Calculated properties

When an In atom (neighbours O at 2.05, 2.07, 2.18, 2.29 and 2.31 Å; nearest metal Ga at 3.11 Å; 2.08 Å from the defect) at an O vacancy holding one H (charge 0; as H on metal; the missing O was bonded to 1 In, 1 Ga and 2 Zn; nearest metals Ga at 2.0 Å, In at 2.1 Å, Zn at 2.1 Å, Ga at 2.9 Å and Zn at 3.3 Å) in InGaZnO4 quenched into the amorphous state at 3 K ps⁻¹ is calculated with HSE06 on r²SCAN geometries (remark: a learned potential made the glass; this form is never the stable one in HSE06), the net s spin on the atom (in its PAW sphere) is 0.026 electrons, the net p spin on the atom (in its PAW sphere) is 0.031 electrons and the net d spin on the atom (in its PAW sphere) is 0.017 electrons.